First-principles data

- CdAg2GeSeTe3 (Ama2): HSE06 computed band gap 0.5 eV